Simulation summary

## Hg2SnGeP4 [I-4]
PBEsol results
lowest optical phonon at the zone centre (negative if imaginary): 37.78 cm⁻¹

## Mo2SiGe3 [Amm2]
LDA results
remark: doubtful: it includes the strain energy of another functional's geometry
formation energy: -0.27 eV/atom

## Zr3TiSe2Te6 [P2/m], +2% equibiaxial strain in (001), other strain components zero
r²SCAN+D3(BJ) results
density of states within about 0.4 eV of the Fermi level: 0.299 states/eV per atom
energy relative to the unstrained cell: 5.369 meV/atom
mean in-plane stress, positive in tension: 1.442 GPa

## Cs2KCl3 [P-3m1], constrained to the Cs2KBr3 lattice
HSE03 results
computed smallest direct gap: 5.510 eV

## ordered Hg0.25Mg0.75Se [P-43m]
r2SCAN results
mean electron effective mass: 0.17 m_e

## InAl3AsSb3 [Cm], +3% equibiaxial strain in (001), other strain components zero
BLYP results
computed smallest direct gap: 0.225 eV

## Cu4Si [I4/m], +0.75% uniaxial strain along [001]
PET-MAD-S 1.6 (machine-learned potential) results
remark: without LO-TO splitting
highest zone-center phonon frequency: 276 cm-1

## Ba5In [P4/mmm]
HSE12s results
computed band gap: 0.00 eV

## ScZrTe [P4/nmm]
PBEsol results
lowest optical phonon at the zone centre (negative if imaginary): 86.06 cm⁻¹
resistivity from phonons at 300 K (in the basal plane): 22.76 μΩ cm
resistivity from phonons at 300 K (along c): 88.03 μΩ cm
electron-phonon coupling constant λ: 0.446
electrons' mean free path at 300 K: 6.059 nm

## HfTa2Ru3 [P4/mmm]
optB88-vdW results
remark: doubtful: it includes the strain energy of another functional's geometry
formation energy: -0.48 eV/atom

## ordered Mg0.6Zn0.4Te [I-4m2]
r2SCAN results
remark: without LO-TO splitting
highest zone-center phonon frequency: 298 cm-1

## RbK2TeH [P4/mmm]
PBEsol+D3 results
computed band gap: 2.58 eV

## Au6Sn2BiSb3 [Amm2]
MACE-MPA-0 (machine-learned potential) results
shear modulus (Hill average): 11.63 GPa
Young's modulus (Hill average): 32.95 GPa
highest zone-centre vibration of the computed cell: 111.3 cm⁻¹
energy of mixing from Au3SnSb2 and Au3SnBi2 in the I4/mmm structure: 4.024 meV/atom
Poisson's ratio (Hill average): 0.416
longitudinal speed of sound in a polycrystal: 2.681 km/s

## W2Co3Al [Cmmm], -3.6% biaxial strain in the (001) plane
PET-OMat-S (machine-learned potential) results
volume: 12.3 Å³/atom

## CsScCdI6 [P312]
PBEsol results
remark: doubtful
hole mass (harmonic mean over directions): 1.392 m_e

## LaScNi2Ga2 [P-3m1]
PBEsol results
resistivity times mean free path, ρλ (in the basal plane): 14.44 10⁻¹⁶ Ω m²
resistivity times mean free path, ρλ (along c): 15.82 10⁻¹⁶ Ω m²
Poisson's ratio (Hill average): 0.408